DFT results

[BEEF-vdW] Nb4AlGeC2 (space group P-6m2, No. 187), neutral point defect V(Nb) (site 2 of 2), supercell size: 32 atoms: electronic density of states near the Fermi level (within about 0.4 eV) = 0.476 states/eV per atom
[DFT (PBEsol)] In-Ga-Sn compound InGaSn2 (space group P4/mmm, No. 123), point defect Zn(In), 1/8 substitution (remark: doubtful: the cells may differ in a second way, such as a distortion that only some of them made, so their differences needn't come from the stated change): electronic density of states near the Fermi level (within about 0.4 eV) = 0.470 states/eV per atom
[OFR2] Cr2TaNbC4 (space group R-3m), W substituting for Nb, 1 in 4: electronic density of states near the Fermi level (within about 0.4 eV) = 0.445 states/eV per atom, spin polarisation in the vicinity of the Fermi level = 25.58 %, maximum site-projected spin moment = 2.096 μ_B
[HSE06 hybrid DFT] Nb8FeS9 (space group P1), middle pair: electronic density of states near the Fermi level (within about 0.4 eV) = 0.433 states/eV per atom
[r2SCAN meta-GGA] V2MoGe2 (space group P4/mbm): electronic density of states near the Fermi level (within about 0.4 eV) = 0.832 states/eV per atom, Hill shear modulus = 95.02 GPa, E_VRH = 244.7 GPa, C11 = 319.9 GPa, C12 = 182.3 GPa, C13 = 123.4 GPa
[DFT (PBEsol)] CrPt4PdP (chromium platinum palladium phosphide) (space group P4/mmm, No. 123), point defect Ga(Pt), 1/16 substitution: electronic density of states near the Fermi level (within about 0.4 eV) = 0.687 states/eV per atom, spin polarisation in the vicinity of the Fermi level = 61.86 %, net spin magnetic moment per cell = 14.81 μ_B, maximum site-projected spin moment = 3.199 μ_B
[DFT (PBEsol)] Ag5Pb2O6 (space group P-31m), neutral C interstitial, 26-atom cell: electronic density of states near the Fermi level (within about 0.4 eV) = 0.148 states/eV per atom
[HSE06 hybrid DFT] BaZn3P3 (barium zinc phosphide) (space group Pm-3n, No. 223), neutral point defect V(P), supercell size: 28 atoms: electronic density of states near the Fermi level (within about 0.4 eV) = 0.189 states/eV per atom
[r2SCAN-L] Sr-Ca compound SrCa7 (space group Fm-3m, No. 225), point defect Y(Sr), 1/4 substitution: electronic density of states near the Fermi level (within about 0.4 eV) = 1.220 states/eV per atom
[MS1] Ti-W-Al compound Ti3WAl2 (space group P4/mmm, No. 123), point defect Mo(W), 1/4 substitution: electronic density of states near the Fermi level (within about 0.4 eV) = 0.655 states/eV per atom
[r2SCAN meta-GGA] LaRu2In2B (lanthanum ruthenium indium boride) (space group P4/mmm, No. 123), neutral point defect V(Ru), supercell size: 24 atoms: electronic density of states near the Fermi level (within about 0.4 eV) = 0.466 states/eV per atom
[DFT (PBEsol)] Nb14MoRh (space group P4/mmm), Ta substituting for Nb (site 1 of 5), 1 in 28: electronic density of states near the Fermi level (within about 0.4 eV) = 1.016 states/eV per atom
[HSE12] yttrium dicarbide (space group C2/m, No. 12): electronic density of states near the Fermi level (within about 0.4 eV) = 0.063 states/eV per atom
[r2SCAN+rVV10] ZrTaSeTe3 (space group P3m1, No. 156), neutral point defect V(Te) (site 1 of 3), supercell size: 24 atoms: electronic density of states near the Fermi level (within about 0.4 eV) = 0.336 states/eV per atom
[DFT (PBEsol)] Ta-Co compound Ta2Co (space group I4/mcm, No. 140), point defect Ni(Co), 1/8 substitution: electronic density of states near the Fermi level (within about 0.4 eV) = 0.902 states/eV per atom
[TM] Ca-Nb-Sn compound CaNb6Sn6 (space group P6/mmm, No. 191), point defect Ga(Sn) (site 1 of 3), 1/12 substitution: electronic density of states near the Fermi level (within about 0.4 eV) = 0.579 states/eV per atom
[r2SCAN+SOC] A15 niobium-germanium, point defect Sn(Nb), 1/24 substitution: electronic density of states near the Fermi level (within about 0.4 eV) = 0.794 states/eV per atom
[r2SCAN-L] Ta5Sb4 (tantalum antimonide) (space group I4/m, No. 87), neutral point defect V(Ta) (13-fold site), supercell size: 27 atoms: electronic density of states near the Fermi level (within about 0.4 eV) = 0.483 states/eV per atom
[r2SCAN-L] Mg-Ni-Al compound MgNi2Al (space group Fm-3m, No. 225), neutral point defect Ni(Al), supercell size: 32 atoms: electronic density of states near the Fermi level (within about 0.4 eV) = 0.607 states/eV per atom
[r2SCAN meta-GGA] Nb-Ru compound Nb15Ru (space group Pm-3m, No. 221), neutral point defect V(Nb) (site 2 of 4), supercell size: 32 atoms: electronic density of states near the Fermi level (within about 0.4 eV) = 1.076 states/eV per atom
[DFT (PBEsol)] Ta4GaB (tantalum gallium boride) (space group P4/mcc, No. 124): electronic density of states near the Fermi level (within about 0.4 eV) = 0.478 states/eV per atom, Hill shear modulus = 141.6 GPa, E_VRH = 351.1 GPa, C11 = 376.0 GPa, C12 = 151.2 GPa, C13 = 146.4 GPa
[MS0] AgAl6 (space group R-3m), neutral Al interstitial, 28-atom cell: electronic density of states near the Fermi level (within about 0.4 eV) = 0.318 states/eV per atom
[vdW-DF2] Ta-Nb-Mo compound TaNbMo2 (space group Pmmm, No. 47), neutral point defect Ta(Mo) (next to 4 Mo and 4 Ta), supercell size: 32 atoms: electronic density of states near the Fermi level (within about 0.4 eV) = 0.754 states/eV per atom
[HSE06 hybrid DFT] La-Ir-Cu compound La2Ir2Cu (space group C2/m, No. 12): electronic density of states near the Fermi level (within about 0.4 eV) = 0.454 states/eV per atom
[DFT (PBEsol)] Ge2Si5C5Sn2 (space group R3m): electronic density of states near the Fermi level (within about 0.4 eV) = 0.145 states/eV per atom
[GAM] CaCoGa4 (space group P21/m), Ni substituting for Co, 1 in 4: electronic density of states near the Fermi level (within about 0.4 eV) = 0.454 states/eV per atom
[DFT (PBEsol)] Rh-Pt-Zn compound RhPt5Zn6 (space group P2/m, No. 10), neutral point defect V(Zn) (next to 6 Pt, 2 Rh and 4 Zn), supercell size: 24 atoms: electronic density of states near the Fermi level (within about 0.4 eV) = 0.354 states/eV per atom
[HISS] MgSc3S (magnesium scandium sulfide) (space group Pm-3m, No. 221), point defect Fe(Mg), 1/8 substitution (remark: doubtful): electronic density of states near the Fermi level (within about 0.4 eV) = 0.544 states/eV per atom
[HSE06 hybrid DFT] Sc-Au-Zn-Ga compound Sc4AuZnGa2 (space group R-3m, No. 166), point defect Li(Zn), 1/4 substitution: electronic density of states near the Fermi level (within about 0.4 eV) = 0.434 states/eV per atom
[LAK] Sr3Ta2TiO9 (strontium tantalum titanium oxide) (space group P-3m1, No. 164): electronic density of states near the Fermi level (within about 0.4 eV) = 0.237 states/eV per atom
[MS0] La-Rh-Zn compound LaRh2Zn5 (space group Immm, No. 71): electronic density of states near the Fermi level (within about 0.4 eV) = 0.449 states/eV per atom
[DFT (PBEsol)] Tl2InTiCl6 (thallium indium titanium chloride) (space group R-3, No. 148), point defect S(Cl), 1/18 substitution: electronic density of states near the Fermi level (within about 0.4 eV) = 0.387 states/eV per atom, spin polarisation in the vicinity of the Fermi level = 78.44 %, net spin magnetic moment per cell = 2 μ_B, maximum site-projected spin moment = 0.728 μ_B